Calculated properties

| Crystal | Symmetry | Method | Result |
|---|---|---|---|
| In2PtSr8 | C2/m, #12 | DFT-r2SCAN | In-site V_zz -7.86 ×10²¹ V/m²; In-site field-gradient asymmetry parameter 0.77; magnitude of C_Q(In) 147 MHz; max. NQR freq. (In) 23.2 MHz |
| AlCu2LaPd4 | R-3m, #166 | DFT-r2SCAN | La-site V_zz -14.8 ×10²¹ V/m²; La-site field-gradient asymmetry parameter 0.00; magnitude of C_Q(La) 73.5 MHz; max. NQR freq. (La) 15.8 MHz; Cu-site V_zz 2.32 ×10²¹ V/m²; Cu-site field-gradient asymmetry parameter 0.00 |
| As2LaSc | R-3m, #166 | DFT-r2SCAN | La-site V_zz 0.22 ×10²¹ V/m²; La-site field-gradient asymmetry parameter 0.00; magnitude of C_Q(La) 1.11 MHz; max. NQR freq. (La) 0.239 MHz; Sc-site V_zz 0.02 ×10²¹ V/m²; As-site V_zz 0.27 ×10²¹ V/m² |
| MnRh3 | Pm-3m, #221 | DFT-r2SCAN | Mn-site V_zz -0.79 ×10²¹ V/m²; Mn-site field-gradient asymmetry parameter 0.00; magnitude of C_Q(Mn) 6.30 MHz; max. NQR freq. (Mn) 1.89 MHz; Rh-site V_zz -1.14 ×10²¹ V/m²; Rh-site field-gradient asymmetry parameter 0.00 |